Co at the Σ5 (310)[001] symmetric tilt grain boundary in fcc Rh, one solute atom per 0.91 nm² by r2SCAN meta-GGA (remark: this method missed its lab check) => segregation energy from a substitutional site in bulk Rh (negative if bound) (most stable site) -0.13 eV